Computed values

GeC [P63/mmc], at 0.5 GPa by DFT-LDA -> mean atomic volume 15.3 Å3/atom